First-principles data

Q: What does PBEsol on HSE06 geometries give for W_Hf-La_Hf in ordered Hf₀.₅Zr₀.₅O₂ (space group Pc, no. 7) (polar orthorhombic phase, Hf and Zr in alternate (001) planes, charge -2, spin 3/2, about C1 symmetry, nucleus: Zr with 7 O at 2.05 to 2.31 Å, 3.46 Å from the atom with the most spin) (remark: not checked against measurements)?
A: The CQ(⁹¹Zr) is -21.4 MHz.

Task: estimate the HSE result for C on O's site next to Ga on Zr's site in monoclinic ZrO2 (space group P21/c) (charge +2, spin 1/2, on the O site with 3 Zr at a mean 2.09 Å, about C1 symmetry, nucleus: Zr with 6 O at 2.02 to 2.28 Å and 1 C at 2.68 Å, 2.68 Å from the atom with the most spin).
Answer: CQ(⁹¹Zr) -61.3 MHz, quadrupolar asymmetry parameter ηQ 0.22, Voronoi spin population of the atom 0.146 electrons, integrated s spin density inside the atomic PAW sphere 0.009 electrons, p-projected spin magnetization within the atom's PAW sphere 0.003 electrons and Nd↑ − Nd↓ in the atom's PAW sphere 0.075 electrons